Calculated properties

LDA run on VWB4 (Pmmm), uniaxially strained by +2% along [100] finished: average DOS within approximately ±0.2 eV of the Fermi level = 0.454 states/eV per atom
AM05 run on HfZrIr6B (F-43m), ε_biax = -1.5% in the (001) plane finished: average DOS within approximately ±0.2 eV of the Fermi level = 0.379 states/eV per atom
MACE-MPA-0 (machine-learned potential) run on Ag2HgSiSeTe3 (P1) finished: bulk modulus B = 18 GPa
HSE06+BSE run on CTe14 (R-3m) finished: median energy of optical excitations = 2.807 eV
GW (G0W0@r2SCAN) run on La2PbI2 (R-3m) finished: calculated lowest direct band-gap energy E_dir = 0.900 eV, median energy of optical excitations = 2.442 eV
BEEF-vdW run on Ti3Rh2NiGa2Al (Amm2) finished: average DOS within approximately ±0.2 eV of the Fermi level = 0.449 states/eV per atom
HSE06 run on Sc2Pd3Ag (P4mm) finished: average DOS within approximately ±0.2 eV of the Fermi level = 0.354 states/eV per atom
r2SCAN run on Hf8Ni4As3P (Cm) finished: shortest Ni–neighbor distance in the first coordination shell = 2.309 Å, distance from nickel to the furthest atom in its first coordination sphere = 3.015 Å
r2SCAN run on ZnHg2SSe2 (P3m1) finished: average DOS within approximately ±0.2 eV of the Fermi level = 0.410 states/eV per atom
r2SCAN run on CeTi2B2 (I4/mmm) finished: atomic volume = 14.4 Å³ per atom
rev-vdW-DF2 run on CdTe (Pnma) finished: isotropic shear modulus μ (Hill approximation) = 9.26 GPa, Young's modulus (Voigt–Reuss–Hill average) = 23.84 GPa, Voigt-Reuss-Hill Poisson ratio ν_VRH = 0.286, speed of sound (longitudinal, polycrystalline) = 2.289 km/s, polycrystalline transverse sound velocity = 1.252 km/s; vs expt.: CdTe (F-43m): shear modulus 14.2 GPa; CdTe (zincblende, F-43m): Young's modulus 37 GPa, Poisson's ratio 0.41, longitudinal speed of sound 3.4 km/s (300 K), transverse speed of sound 1.7 km/s (300 K)
r2SCAN run on IrCu4Al5 (C2/m) finished: average Ir-site bond length (10 nearest neighbors) = 2.567 Å